Simulation summary

When RbTlLiMnH6 [P3m1] is calculated with DFT-r2SCAN, the bulk modulus K is 20 GPa.
When a substitutional Pb impurity at the In site in YCu4In [F-43m] (sublattice concentration 1/8) is calculated with r2SCAN+rVV10+SOC, the calculated energy gap between occupied and unoccupied states is 0.000 eV.
We ran DFT-HSE06 on a (100)-oriented film of barium aluminum sulfide (around 8 Å in thickness, indices relative to the ordered structure's axes) and found that its electron affinity (EA) is 2.43 eV.
We ran DFT-r2SCAN on a neutral N interstitial in YRuAl11 [P-1] (26-atom cell) and found that its largest displacement magnitude among host-lattice atoms is 0.054 angstrom.
When the (101) surface of GdFe2B2 [I4/mmm] (10.0 Å film) is calculated with HSEsol (remark: doubtful: it includes the strain energy of another functional's geometry), the γ_surf is 2.33 J m⁻².
We ran DFT-PBEsol on neutral interstitial H in Ti6GaSn2 [P31m] (27-atom simulation cell, with respect to the elemental phases) and found that its formation energy is -0.81 eV.
When a substitutional C impurity at the O site (next to 4 La) in lanthanum zirconium oxide [Fd-3m] (sublattice concentration 1/28) is calculated with DFT-HSE06 (remark: doubtful: the run may have ended in a false, metastable or unconverged electronic or spin state), the calculated widest band gap in the vicinity of the Fermi level is 2.411 eV and the calculated energy gap between occupied and unoccupied states is 0.000 eV.
We ran DFT-PBEsol on the (10-10) surface of AuIn [P63/mmc] (7.4 Å film) and found that its γ_surf is 0.72 J m⁻².
When neutral Ti on the Si site (next to 4 Mo, 2 Si and 4 Ti) in Ti2Mo4Si5 [C2/c] (44-atom simulation cell, with respect to the elemental phases) is calculated with DFT-r2SCAN, the formation energy is 1.80 eV.
We ran DFT-r2SCAN on a substitutional Cr impurity at the Ti site in rhombohedral barium titanium oxide (with 11.1% chromium) and found that its net μ_spin per cell is 2 μB and its maximum spin magnetic moment on a single atom is 1.798 μB.
When a (11-20) slab of RuNi2Cu2 [R-3m] (slab thickness = 5.1 Å) is calculated with DFT-r2SCAN, the work function is 4.40 eV.
We ran DFT-PBEsol on a substitutional Fe impurity at the Rh site (next to 12 Ir) in Ir7Rh3 [P-1] (sublattice concentration 1/9) and found that its density of states within about 0.4 eV of the Fermi energy is 1.067 states/eV per atom, its degree of spin polarisation around EF is 2.64 %, its net μ_spin per cell is 1.785 μB and its maximum spin magnetic moment on a single atom is 2.136 μB.